Calculated properties

Within r2SCAN+D3(BJ)-ATM, the (100) face of orthorhombic Ge3Rh5 [#55] (5.4 Å film) (remark: doubtful: it includes the strain energy of another functional's geometry) is found to have a surface energy of 1.9 J/m².
Platinum at the indium position (Pt(In)) in CsCl-type InPd (1 in 16) was studied in HSE06, where its density of states within about 0.4 eV of the Fermi level equals 0.289 states/eV per atom.
A neutral palladium vacancy (V(Pd)) (next to 6 Cu and 6 Pd) in tetragonal Cu4Pd5 [#139] (27-atom cell, Cu-rich) was studied in PBEsol, where its defect formation energy equals 1.3 eV.
Within HSE06, a neutral mercury vacancy (V(Hg)) in tetragonal BeGeHgSe4 [#82] (35-atom cell, from the pure elements) (remark: doubtful: it includes the strain energy of another functional's geometry) is found to have a defect formation energy of 3.1 eV.
A neutral molybdenum vacancy (V(Mo)) in tetragonal Mo2NiTi3 [#123] (24-atom cell) was studied in r2SCAN+rVV10, where its density of states within about 0.4 eV of the Fermi level equals 1.028 states/eV per atom.
Within HSE06, a (0001)-cut slab of Co3Ge2Zn2 (about 13 Å thick (on the ordered crystal's own axes), with Ag for the outermost Zn) is found to have a work function of 3.8 eV.
The (100) face of tetragonal CaNiP2Pd [#119] (8.0 Å film) was studied in HISS, where its calculated band gap equals 0.0 eV.
A two-dimensional crystal of rhombohedral At2FLa [#160] (1 layer) was studied in HSE06+D3, where its cleavage energy equals 0.2 J/m².
Within HSE12+SOC, the (11-20) surface of In4GaAs3Sb2 [R3m] (8.7 Å film) is found to have a calculated smallest direct gap of 1.449 eV.
Ta substituting for Y in 2H-YCuO2 [P63/mmc] (25% Ta) was studied in HSE06 (remark: doubtful), where its calculated widest gap near the Fermi level equals 0.812 eV. In experiments on undoped YCuO2 (phase not stated), the optical gap is 3.5 eV.
Within HSE06, the (010) face of monoclinic Ba6F2NO3 [#12] (5.9 Å film) is found to have a work function of 2.1 eV.
The (001) face of monoclinic GaO4V [#12] (12.4 Å film) was studied in PBEsol, where its ionization potential equals 7.0 eV.
Within GAM, O substituting for N (site 1 of 4) in GaAl4BN6 [P3] (1 in 18) is found to have a net spin moment of the cell of 1 μB and a largest spin moment on one atom of 0.174 μB.
The (100) face of orthorhombic C2Ge5Si3 [#44] (3.6 Å film) was studied in r2SCAN, where its mean distance to the nearest neighbour equals 2.081 Å, its distance between the film's outermost nuclei equals 4.313 Å and its shortest distance between two atoms equals 1.871 Å.
Within r2SCAN, Sb substituting for As (next to 4 In) in In5Ga2P5As2 [Imm2] (1 in 4) is found to have a substitution energy of 0.7 eV.
Within PBEsol, the (100) face of monoclinic CrRu2 [#12] (13.9 Å film) is found to have a surface energy of 3.1 J/m².
rhombohedral CdHg3Te5Zn [#160] was studied in LDA (remark: doubtful: it includes the strain energy of another functional's geometry), where its energy of formation equals -0.2 eV per atom.
A neutral potassium vacancy (V(K)) (6-fold site) in triclinic C4K3N4O2Tc [#2] (28-atom cell) was studied in PBEsol (remark: doubtful), where its net spin moment of the cell equals 0.110 μB and its largest spin moment on one atom equals 0.252 μB.
Within PBEsol, MnAsSe [P21/c] is found to have a density of states within about 0.4 eV of the Fermi level of 0.602 states/eV per atom, a spin polarisation near the Fermi level of -57.34 %, a shear modulus (Hill average) of 87.17 GPa, a Young's modulus (Hill average) of 213.1 GPa, a largest spin moment on one atom of 1.109 μB and a Poisson's ratio (Hill average) of 0.222.
The (100) surface of BaZnAlSi2 [I-4m2] (6.7 Å film) was studied in MACE-MPA-0 (machine-learned potential), where its surface energy equals 0.7 J/m².
monoclinic Hf3N6TaTi2 [#12] was studied in PET-MAD-S 1.6 (machine-learned potential) (remark: without LO-TO splitting), where its top optical phonon equals 562 cm⁻¹.
Within PET-OMat-S (machine-learned potential), magnesium at the zinc position (Mg(Zn)) (next to 7 Cu, 1 Pt and 6 Zn) in trigonal Cu2PtZn3 [#164] (1 in 18) is found to have a substitution energy of -0.2 eV.
CaPd2NiGa4 [R-3m] was studied in PET-OMat-S (machine-learned potential), where its volume equals 17 Å³ per atom.
tetragonal Au4Er [#87] was studied in r2SCAN, where its net moment equals 0.6 μB per atom.
Within r2SCAN+rVV10, monoclinic Al8GaN10Sc [#12] is found to have a hole mass (harmonic mean over directions) of 0.578 m_e.
The (010) face of orthorhombic In3Ir [#62] (4.2 Å film) was studied in HSE06, where its density of states within about 0.2 eV of the Fermi level equals 0.652 states/eV per atom.
Within r2SCAN+rVV10, cadmium at the aluminum position (Cd(Al)) in monoclinic AlGa2N3 [#9] (1 in 6) is found to have a net spin moment of the cell of 1 μB and a largest spin moment on one atom of 0.189 μB.
The (010) face of orthorhombic BaCu2P4 [#70] (7.5 Å film) was studied in PBEsol, where its density of states within about 0.2 eV of the Fermi level equals 0.214 states/eV per atom.
A two-dimensional crystal of orthorhombic SeSi [#36] (3 layers) was studied in r2SCAN+D4, where its hole mass (harmonic mean over directions) equals 1.054 m_e.
The (11-20) surface of GaAl3As2Sb2 [P3m1] (8.3 Å film) was studied in MS1, where its ionization potential equals 5.3 eV.
The (100) face of orthorhombic Ag3PSe4 [#31] (11.8 Å film) was studied in PBEsol, where its surface energy equals 0.3 J/m².
monoclinic MoTa7 [#10] was studied in PBEsol, where its density of states within about 0.4 eV of the Fermi level equals 1.206 states/eV per atom.